MEAM (force field) gives Co2Cu5 in I4/mmm a lowest optical phonon at the zone centre (negative if imaginary) of 72.82 cm⁻¹.
r²SCAN gives Nb₃W₄Mo₄(110) in C2/m (8.9 Å thick) a work function of 4.40 eV.
r²SCAN+D3(BJ)-ATM gives BaGeAs₂ in I4̄2d a volume of 28.0 Å³ per atom.
optPBE-vdW predicts that Sc₅RuAl₄(110) in P4/mmm (7.0 Å thick) has a calculated band gap of 0.00 eV.
GW (G0W0@r²SCAN) gives a Cu_S center in SO₃ in P2₁/c (12.5% Cu doping) a calculated widest gap near the Fermi level of 4.572 eV and a calculated gap between filled and empty levels of 1.799 eV.
rVV10 gives Nb₃VS₈ in Imm2 a magnetic moment of 0.15 μB per atom.
PBEsol gives TaVGe in Imma a bulk modulus of 205 GPa.
PBEsol gives K₂PdTe₂(100) in Immm (6.0 Å thick) a surface energy of 0.59 J/m².
LAK gives a neutral Ag-on-Sb antisite in LiAg2SbS4 in I-4 (32-atom cell, from the pure elements) (remark: doubtful: it includes the strain energy of another functional's geometry) a formation energy of 3.85 eV.
r²SCAN gives Mg₄RuRhIrAu in P2/m a density of states within about 0.4 eV of the Fermi level of 0.649 states/eV per atom and an energy of mixing from Mg4Rh2IrAu and Mg4Ru2IrAu in the R-3m structure of 3.029 meV/atom.
PBEsol gives a neutral Nᵢ center in Ag₆Cu in I4/mmm (35-atom supercell, Cu-rich conditions) a formation energy of 2.40 eV.
r²SCAN predicts that a neutral V_F center in Cs₂NaAlF₆ in Fm3̄m (40-atom host supercell) has a mean outward shift of the defect site's first shell of neighbours of 0.060 Å and a largest shift of a host atom of 0.109 Å.
WC predicts that TiVO₄(110) in Pmma (5.3 Å thick) has a work function of 4.94 eV.
HISS gives CaLa₄Te₅(001) in I4/mmm (16.0 Å thick) (remark: doubtful: it includes the strain energy of another functional's geometry) a surface energy of 0.37 J/m².
HSE12 predicts that Sc₄SiGeS₂ in P2/m has a calculated band gap of 0.00 eV.
LDA gives Os₂AlInO₈ in P1̄ a calculated band gap of 0.00 eV.